Calculated properties

1. YGa6 (P4/nbm), (101) surface, 9.2 Å film: DFT-HSE06 vacuum work function 4.3 eV
2. antiperovskite Ti3AlC, Pb_Al, 1 in every 8 substituted: PET-OMAD-S (machine-learned potential) ΔE_sub 0.3 eV
3. rutile-type calcium chloride: DFT-HSE06 calculated band-gap energy 6.9 eV [measured: CaCl2 (Pnnm): band gap 10.5 eV (single crystal, XPS and quantum yield)]
4. Ti2GaGe3 (Amm2, no. 38), neutral V_Ti (site 1 of 2), 54 atoms per supercell: DFT-r2SCAN mean outward displacement of first-shell atoms from the defect site -0.068 Å, maximum change in position of a host atom 0.123 Å
5. Ti4NiZn(110) (P4/mmm, no. 123), film thickness 4.2 Å: DFT (LDA) (remark: doubtful: it includes the strain energy of another functional's geometry) γ_surf 2.3 J/m2
6. Sc4Ga2CN (P-3m1, no. 164), neutral V_Sc (next to 3 C), 32 atoms per supercell: optB88-vdW electronic DOS in a window of about ±0.4 eV centered on the Fermi energy 0.616 states/eV per atom
7. KCrOsO6(11-20) (P312, no. 149), film thickness 5.1 Å: DFT-PBEsol (remark: not the ground state) ionization potential (IP) 5.7 eV
8. Mg3Y3CuGe2 (P-62m), (10-10) surface, 12.4 Å film: WC vacuum work function 2.6 eV
9. tetragonal Ti2Rh (#139), K-on-Ti substitution, site fraction 1/18: DFT-HSE06 ΔE_sub 6.6 eV
10. Ca2ZrO4 (Pbam, no. 55), H_O (5-fold site), 1 in every 16 substituted: r²SCAN+rVV10 (remark: doubtful: it includes the strain energy of another functional's geometry) ΔE_sub 6.3 eV
11. WTaAs3(100) (C2/m, no. 12), film thickness 5.5 Å: DFT-PBEsol vacuum work function 5.0 eV
12. CoFCl, neutral V_Cl in a sheet, 36 atoms per supercell: HISS (remark: doubtful) electron affinity (EA) 4.5 eV
13. BaCuBi (P63/mmc), Sn substituting for Bi, 1 in 8: DFT-PBEsol ΔE_sub 0.4 eV
14. HfAuAl (F-43m, no. 216), neutral V_Au, 48 atoms per supercell: r²SCAN+D3(BJ)-ATM calculated max. energy gap near EF 0.364 eV, calculated highest occupied to lowest unoccupied eigenvalue gap 0.000 eV
15. La3GaO (C2/m, no. 12), neutral V_La (15-fold site), 30-atom host supercell, chemical potentials taken from the elemental phases: DFT (LDA) (remark: doubtful: it includes the strain energy of another functional's geometry) E_form 2.6 eV
16. Pd2NiTe6(10-10) (P-31m, no. 162), film thickness 6.0 Å: DFT-PBEsol γ_surf 0.7 J/m2
17. Nb4Pt5Sn5 (P1, no. 1): DFT (LDA) calculated max. energy gap near EF 0.739 eV, calculated highest occupied to lowest unoccupied eigenvalue gap 0.739 eV
18. In4Al3As7 (Imm2, no. 44), Te_As (next to 3 Al and 1 In), 1 in every 14 substituted: DFT-HSE06 calculated max. energy gap near EF 0.918 eV, calculated highest occupied to lowest unoccupied eigenvalue gap 0.000 eV
19. Ga2NAs (Pmc21, no. 26), neutral V_Ga (site 2 of 2), 32 atoms per supercell: DFT-r2SCAN electronic DOS in a window of about ±0.4 eV centered on the Fermi energy 0.211 states/eV per atom
20. KNaS (P4/nmm, no. 129), neutral V_K, 24 atoms per supercell: DFT-HSE06 (remark: doubtful: the run may have ended in a false, metastable or unconverged electronic or spin state) calculated highest occupied to lowest unoccupied eigenvalue gap 0.000 eV, largest local spin magnetic moment μ_spin 0.143 μ_B
21. Ag5Cu3 (R-3m, no. 166), Mg_Ag (site 2 of 3), 1 in every 20 substituted: r²SCAN+SOC electronic DOS in a window of about ±0.4 eV centered on the Fermi energy 0.269 states/eV per atom
22. Sc4FeBi (C2/c, no. 15): DFT-r2SCAN mean atomic volume 23 Å³ per atom
23. Au5CuBi4, (110) film, about 12 Å thick, with Sb for the outermost Bi: DFT-PBEsol electronic DOS in a window of about ±0.2 eV centered on the Fermi energy 0.496 states/eV per atom
24. HfZr2S3Se3 (Cm, no. 8), two-dimensional structure, 2-layer: r²SCAN+D3(BJ) cleavage energy 0.3 J/m2
25. CdIrSn2 (Cmcm): DFT-r2SCAN lattice constant a 4.106 Å, unit-cell parameter b 9.940 Å, c-axis length 8.216 Å, theoretical density 10.74 g/cm^3, ⟨dNN⟩ 2.769 Å, avg. distance from Sn to its 12 NNs 3.111 Å
26. EuAg5 (P6/mmm, no. 191), La_Eu, 1 in every 6 substituted: DFT-PBEsol lattice constant a 5.550 Å, c-axis length 4.581 Å, average distance from the dopant site to its 18 nearest neighbors 3.465 Å, relative change in mean atomic volume 0.047 %
27. Be2Cl3I (Cm): HSE06+D3(BJ) calculated max. energy gap near EF 6.529 eV, calculated highest occupied to lowest unoccupied eigenvalue gap 6.529 eV
28. Cu2InFeSe4(100) (I-42m, no. 121), film thickness 14.1 Å: DFT-r2SCAN γ_surf 0.7 J/m2
29. palladium (Pd), Sb_Pd, 1 in every 27 substituted: HISS electronic DOS in a window of about ±0.4 eV centered on the Fermi energy 1.069 states/eV per atom
30. Ir3Rh5 (P4/mmm): MACE-MPA-0 (machine-learned potential) E_f 0.0 eV/atom
31. La3Pd(100) (Pnma, no. 62), film thickness 3.6 Å: HISS electronic DOS in a window of about ±0.2 eV centered on the Fermi energy 1.506 states/eV per atom
32. CsNaHgTe2(100) (I-4m2, no. 119), film thickness 4.8 Å: DFT-r2SCAN ionization potential (IP) 4.2 eV